Simulation summary

With HLE16, we obtain for S_O (site 4 of 4) in BaRuO₄ [No. 14] (1 of 16 replaced) a total magnetization of the cell of 8.006 μ_B and a largest local magnetic moment (spin contribution) of 1.082 μ_B.

Calculations on V_Co[0] in SrCo₂Zn₃ [No. 191] (36-site supercell) with vdW-DF2 yield a total magnetization of the cell of 1.002 μ_B and a largest local magnetic moment (spin contribution) of 0.804 μ_B.